underdense amorphous InGaZnO4 of density 5.24 g/cm³, H atom (of a hydroxyl; nearest O at 0.973 and 2.14 Å; its O has Ga at 1.89 Å (which has 4 O), Zn at 2.02 Å (4 O)) at interstitial H (charge +1; as a hydroxyl; nearest metals Ga at 2.4 Å, Zn at 2.5 Å, Ga at 2.7 Å, Ga at 3.4 Å and Zn at 3.5 Å) | LAK on r2SCAN geometries (remark: such values missed their lab check, which had only other elements; a learned potential made the glass) | quadrupole coupling C_Q of ²H: 0.274 MHz | field-gradient asymmetry η: 0.07